DFT results

InGaZnO4 (amorphous, quench rate = 270 K/ps), Zn atom (bonded to 4 O; 3.89 Å from the defect) at an O vacancy holding two H (charge 0; as two H on metals; the missing O was bonded to 1 In, 1 Ga and 2 Zn; nearest metals Ga at 1.8 Å, Zn at 2.0 Å, In at 2.2 Å, Zn at 2.3 Å and In at 3.6 Å); LAK on r²SCAN geometries (remark: such values missed their lab check; a learned potential made the glass); ⁶⁷Zn quadrupole coupling C_Q (eQV_zz/h) 25.0 MHz